{"formula": "a-SiO2 surface at a coverage of 4.1 OH/nm²", "case": "band of the N-C stretch of CH3 bonded to N (mixed with the N-C stretch of CH2 bonded to C and N; the highest in wavenumber of 3 such; one mode per cell) at the reacting site after the step O-H* + Hf(NEtMe)4 → O-Hf(NEtMe)3* + HNEtMe, cell area 1.5 nm²", "xc": "r2SCAN+rVV10", "remark": "one small patch, and a learned potential made the glass; the product may have lower forms", "mean bond distance of the stretching bonds [Å]": 1.446, "Cartesian spring constant between the bonded atoms along the internuclear axis [eV/Å²]": 21.0, "assigned motion's contribution to the vibrational band [%]": 41}
{"formula": "bare Mo(110) surface", "case": "band of the Mo-O stretch of O bonded to C and Mo (one mode per cell) at the reacting site after the step W(CO)6 → W(CO)5* + CO*, cell area 1.1 nm²", "xc": "rev-vdW-DF2", "remark": "the product may have lower forms", "mean bond distance of the stretching bonds [Å]": 2.109}
{"formula": "β-Si3N4(0001) with 6.0 OH/nm² and 6.0 NH/nm²", "case": "band of the antisymmetric Si-O stretch of O bonded to two Si (one mode per cell) at the reacting site after the step O-H* + SiMe3(NMe2) → O-SiMe3* + HNMe2, cell area 1.5 nm²", "xc": "rev-vdW-DF2", "remark": "the product may have lower forms", "mean bond distance of the stretching bonds [Å]": 1.654}